Simulation summary

Crystal	Space group	Case	Functional	Average volume per atom [Å3/atom]
PbIn2HgBr4	C2/m	-	HSE06	35.4
In4BP5	R3m	-	LDA	22.3
Rh2CoY2Ge	C2/m	-	BEEF-vdW	17.5
Ga3RhBa	I4mm	-	MACE-MPA-0 (machine-learned potential)	22.3
magnesium selenide	P42/mnm	-	rev-vdW-DF2	28.4
Ru2YP2	I4/mmm	-	r²SCAN	15.6
NaZnSeH	R-3m	-	rev-vdW-DF2	18.8
SnTlRh2Ca	I4mm	P = 5 GPa	r²SCAN	21.0